Simulation summary

According to r2SCAN, Co7Ga (Fm-3m) has a plasma frequency of 4.44 eV, a rms Fermi velocity of 3.28 ×10⁵ m/s, a resistivity times mean free path of 12.6 ×10⁻¹⁶ Ω m² and a spin polarisation of current of 67 %.
At the r2SCAN+rVV10 level, Rb4Ce3SbSe8 (R-3m) shows a mean Bader charge (Rb) of 0.79 e, a mean Bader charge (Ce) of 1.81 e, a mean Bader charge (Sb) of 1.09 e and a mean Bader charge (Se) of -1.21 e.